Calculated properties

HSE gives a neutral Al antisite on the Zn site (Al_Zn) in Ca-Zn-Al compound Ca₅Zn₂Al in Fmmm, #69 (32-atom simulation cell, with respect to the elemental phases) (remark: doubtful: it includes the strain energy of another functional's geometry) an energy of formation of 0.1 eV. r²SCAN gives a neutral vanadium antisite on the Ac site in actinium zinc vanadium nitride AcZn₂VN₄ in I4̄2m, #121 (32-atom simulation cell, with respect to the elemental phases) an energy of formation of 3.0 eV. GGA-PBEsol gives a neutral Al vacancy (V_Al) (site 2 of 2) in gallium aluminum nitride GaAl₃N₄ in P4̄m2, #115 (32-atom simulation cell, with respect to the elemental phases) an energy of formation of 8.4 eV. SevenNet-0 (machine-learned potential) predicts that a neutral Au self-interstitial (Auᵢ) in Au-Cu-Sn compound AuCu₂Sn₃ in P3̄m1, #164 (36-atom simulation cell, with respect to the elemental phases) has an energy of formation of 0.2 eV. rVV10 predicts that a neutral Sb self-interstitial (Sbᵢ) in SbSI in C2/m, #12 (36-atom simulation cell, with respect to the elemental phases) (remark: doubtful) has an energy of formation of 1.9 eV. r²SCAN predicts that a neutral Ca antisite on the Ag site (Ca_Ag) in Ca-Pt-Ag compound Ca₄Pt₃Ag in R3̄m, #166 (32-atom simulation cell, with respect to the elemental phases) has an energy of formation of 0.8 eV. PET-OMat-S (machine-learned potential) gives a neutral Cs vacancy (V_Cs) (site 1 of 2) in cesium carbide CsC in P31m, #157 (36-atom cell, C-rich growth conditions) an energy of formation of 1.7 eV. MACE-MPA-0 (machine-learned potential) predicts that a neutral B vacancy (V_B) (site 2 of 2) in LuCa₄B₃O₁₀ in Cm, #8 (36-atom simulation cell, with respect to the elemental phases) has an energy of formation of 8.2 eV.